Simulation summary

Crystal, Space group, Case, Method, Remark, Result
Mg2Cd2S3Te, "Cmmm, #65", "neutral missing S atom (next to 4 Cd and 2 Mg), 32-atom cell, from the pure elements", r²SCAN-L, doubtful: it includes the strain energy of another functional's geometry, formation energy 2.75 eV
delafossite PdCoO2, "R-3m, #166", "Ga atom occupying a Pd lattice site, 1 in 7", r2SCAN, -, density of states within about 0.4 eV of the Fermi level 0.177 states/eV per atom
ScZrSi, "P4/nmm, #129", "(1 0 0) face, 12.0 Å film", HSE06, -, work function 3.36 eV
trimanganese tetroxide, "I41/a, #88", -, r2SCAN, -, lattice constant a 6.115 Å; lattice constant c 8.247 Å
Ag2Al, "P4/nmm, #129", "(1 1 0) face, 8.1 Å film", r2SCAN, -, surface energy 1.02 J/m2
CrPd3Au, "C2/c, #15", "(0 0 1) face, 9.0 Å film", HSE06, not the ground state; doubtful: it includes the strain energy of another functional's geometry, surface energy 1.16 J/m2
Ir3Co5, "I4/mmm, #139", "neutral Co on the Ir site (next to 8 Co and 4 Ir), 32-atom cell", r2SCAN, -, mean outward shift of the defect site's first shell of neighbours -0.033 Å; largest shift of a host atom 0.044 Å
IrRh3, "Pm-3m, #221", "(1 1 1) face, 8.8 Å film", HSE12s, doubtful, density of states within about 0.2 eV of the Fermi level 1.014 states/eV per atom
MgCu2SnSe4, I-42m, "Sb substituting for Sn, 1 in 4", PBEsol, -, theoretical gap between filled and empty levels 0.000 eV
NbMo11Al4, "Amm2, #38", -, PBEsol, -, density of states within about 0.4 eV of the Fermi level 0.415 states/eV per atom
In4Ga2PAs5, "C2, #5", "Ti atom occupying an In lattice site (next to 3 As and 1 P), 1 in 12", PBEsol, "doubtful: the moment doesn't fit the electron count, so bands are partly filled on this k-mesh", net spin moment of the cell 0.833 μB; largest spin moment on one atom 0.591 μB
YVO4, I41/amd, "Nb substituting for V, 1 in 6", OFR2, doubtful: it includes the strain energy of another functional's geometry, substitution energy -0.13 eV
Sc2BiO2, "I4/mmm, #139", "As atom occupying a Bi lattice site, 1 in 5", r²SCAN+SOC, -, density of states within about 0.4 eV of the Fermi level 0.132 states/eV per atom
Cu2SnCl6, "R-3, #148", "two-dimensional (2D) nanosheet, 1 layer", rVV10, -, formation energy -0.82 eV/atom
HfRhAl, Pnma, "(010) surface, 8.5 Å film", r²SCAN+SOC, -, work function 4.49 eV
Ba2Au3Zn4Ge, "P-4m2, #115", -, PBEsol, -, bulk modulus 66 GPa